When Re on the Al site (Re$_\text{Al}$) in B2 ruthenium monoaluminide (space group Pm$\bar{3}$m, no. 221) (1/16 substitution) is calculated with DFT-r2SCAN, the density of states within about 0.4 eV of the Fermi level is 0.646 states/eV per atom.
We ran DFT-HSE06 on trigonal FrMnO$_6$At (space group P312, no. 149) (remark: not the ground state; doubtful) and found that its theoretical widest gap near the Fermi level is 1.973 eV.
When the orthorhombic Mg$_5$Rh$_6$Bi(0 1 0) surface (space group Cmmm, no. 65) (6.6 Å thick) is calculated with DFT-PBEsol, the work function is 4.39 eV.
When the orthorhombic MoPtPd(1 1 0) surface (space group Imm2, no. 44) (11.2 Å thick) is calculated with DFT-HSE06, the density of states within about 0.2 eV of the Fermi level is 0.598 states/eV per atom.
We ran AM05 on trigonal Nb$_5$V$_2$CN$_6$ (space group P3m1, no. 156) (remark: doubtful: it includes the strain energy of another functional's geometry) and found that its formation energy is -1.24 eV per atom.
When a neutral La vacancy defect (Vac$_\text{La}$) in trigonal LaAuAs (space group P3m1, no. 156) (27-atom supercell, referenced to the pure elements) is calculated with DFT-r2SCAN, the formation energy is 3.25 eV.
We ran r2SCAN+D4 on the neutral H interstitial (H$_\text{i}$) in tetragonal RbO$_8$ (space group P4/mmm, no. 123) (in the oxygen-rich limit, using a cell of 36 atoms) (remark: doubtful: a missing or small moment may come from starting with too little spin, or none) and found that its formation energy is 2.69 eV.
When orthorhombic HfZrAu$_{10}$Ag$_4$ (space group Cmmm, no. 65) is calculated with DFT-PBEsol, the theoretical band gap is 0.00 eV.
When La substituting for Ti in C15 TiCo2 (space group Fd-3m) (1 in 8) is calculated with DFT-HSE06 (remark: doubtful: it includes the strain energy of another functional's geometry), the substitution energy is 1.36 eV.
When Mn on the Pb site (Mn$_\text{Pb}$) (3-fold site) in minium (trilead tetraoxide) (1/12 substitution) is calculated with vdW-DF-cx (remark: doubtful: it includes the strain energy of another functional's geometry), the substitution energy is -0.64 eV.
We ran DFT-HSE06 on CaAu5Ga2 (space group Immm) and found that its theoretical band gap is 0.00 eV.
When the tetragonal NiCu$_3$(1 1 0) surface (space group P4/mmm, no. 123) (7.1 Å thick) is calculated with mBEEF, the work function is 4.64 eV.
When Cd2Hg2STe3 (space group Cm) is calculated with DFT-PBEsol, the shear modulus (Hill average) is 14.08 GPa, the Young's modulus (Hill average) is 38.20 GPa and the Poisson's ratio (Hill average) is 0.357.
We ran HSEsol on triclinic BiSbSTe$_2$ (space group P1, no. 1) and found that its theoretical widest gap near the Fermi level is 0.899 eV and its theoretical gap between filled and empty levels is 0.899 eV.
We ran DD-RSH-CAM on P on the N site (P$_\text{N}$) in tetragonal MgGa$_2$GeN$_4$ (space group I$\bar{4}$2m, no. 121) (1/20 substitution) and found that its theoretical widest gap near the Fermi level is 3.329 eV and its theoretical gap between filled and empty levels is 3.329 eV.
When neutral interstitial Ga (Ga$_\text{i}$) in rhombohedral BaGa (space group R$\bar{3}$m, no. 166) (in the barium-rich limit, using a cell of 28 atoms) is calculated with MACE-MPA-0+D3(BJ) (machine-learned potential), the formation energy is 0.82 eV.
When ordered CuAlTe₀.₅Se₀.₅S (space group P1) is calculated with DFT (LDA) (remark: doubtful: it includes the strain energy of another functional's geometry), the formation energy is -0.65 eV per atom.
We ran DFT-HSE06 on Pb on the Sn site (Pb$_\text{Sn}$) in orthorhombic ZnSnPAs (space group I2$_1$2$_1$2$_1$, no. 24) (with 10% lead) and found that its theoretical widest gap near the Fermi level is 0.997 eV and its theoretical gap between filled and empty levels is 0.997 eV.
We ran vdW-DF3-opt2 on Au2In2SnBi (space group R3m) and found that its density of states within about 0.2 eV of the Fermi level is 0.367 states/eV per atom.
We ran DFT-PBEsol on the tetragonal Ir$_2$PdGa$_3$(1 1 0) surface (space group P4/mmm, no. 123) (4.1 Å thick) and found that its work function is 5.02 eV.
When a neutral Si vacancy in a sheet of SiAsS (36-atom cell) is calculated with HSE12s, the ionization energy is 6.02 eV.
We ran MS-PBEl on Bi on the Se site (Bi$_\text{Se}$) (site 2 of 6) in monoclinic ordered In$_{1.5}$Al$_{0.5}$Se$_3$ (space group Cm, no. 8) (1/18 substitution) and found that its theoretical gap between filled and empty levels is 0.000 eV.
When P on the Se site (P$_\text{Se}$) (site 2 of 2) in orthorhombic selenious anhydride (SeO$_2$) (space group Pmc2$_1$, no. 26) (1/8 substitution) is calculated with r2SCAN+rVV10 (remark: doubtful: the cell isn't fully relaxed), the net spin moment of the cell is 1 μB and the largest spin moment on one atom is 0.138 μB.
When the tetragonal La$_2$ScAg(1 1 0) surface (space group P4mm, no. 99) (20.1 Å thick) is calculated with WC, the work function is 2.29 eV.
When the tetragonal CaMgIn(1 0 0) surface (space group P4/nmm, no. 129) (8.9 Å thick) is calculated with rev-vdW-DF2, the work function is 3.33 eV.
We ran DFT-r2SCAN on monoclinic Co$_5$Ni$_4$Cu$_2$Ag (space group Cm, no. 8) (remark: doubtful: the cells may differ in a second way, such as a distortion that only some of them made, so their differences needn't come from the stated change) and found that its energy of mixing from Co5Ni4Cu3 and Co5Ni4Ag3 in the Cm structure is 32.27 meV/atom.
When orthorhombic LaAu (space group Pnma, no. 62) is calculated with DFT-PBEsol, the volume is 26.4 Å³ per atom.
We ran DFT-r2SCAN on the orthorhombic SrMgGe(0 0 1) surface (space group Pnma, no. 62) (8.5 Å thick) and found that its electron affinity is 2.16 eV.
We ran DFT-PBEsol on the rhombohedral Ni$_3$Cu$_2$(10$\bar{1}$1) surface (space group R$\bar{3}$m, no. 166) (6.4 Å thick) and found that its magnetic moment is 0.36 μB per atom.
When Ir on the vanadium site (Ir$_\text{V}$) in A15 V$_3$Sn (1/24 substitution) is calculated with DFT-HSE06, the density of states within about 0.4 eV of the Fermi level is 0.660 states/eV per atom.
We ran HLE17 on a freestanding sheet of monoclinic ordered MoS$_{0.5}$Te$_{1.5}$ (space group C2/m, no. 12) (2 ML) and found that its ionization energy is 5.56 eV.
When a sheet of SrGe2P2 (space group R-3m) (1 layer) is calculated with HISS, the theoretical smallest direct gap is 2.117 eV.